- alpha-cristobalite SiO2 (101) surface carrying 4.9 × 10¹⁴ single silanols/cm², loss peak (mostly the Si-O stretch of O bonded to Hf and Si) in the infrared difference spectrum (after less before, reacting groups only, field normal to the surface, 20 cm-1 line width) of the step O-Hf(C5H5)(NMe2)(OH)* + H2O → O-Hf(C5H5)(OH)2* + HNMe2 (earlier: HfCp(NMe2)3 binds at O-H and loses NMe2 as HNMe2, then H2O replaces the grafted group's NMe2 with OH, releasing HNMe2), lateral cell size 1.6 nm²: r2SCAN+rVV10 (remark: not checked against measurements; the product may have lower forms) lost infrared intensity, normalised to one cell and quoted for a single line of matching height 250 km/mol